{"formula": "rhombohedral ordered Hg0.2Zn0.8Se0.6Te0.4", "sg": "R3m", "xc": "HSE06 hybrid DFT", "calculated band gap [eV]": 0.37}
{"formula": "tetragonal ordered Mg0.2Cd0.4Zn0.4Se", "sg": "I-4m2", "case": "on the lattice of MgHg2Zn2Se5", "xc": "vdW-DF3-opt2", "calculated band gap [eV]": 0.82}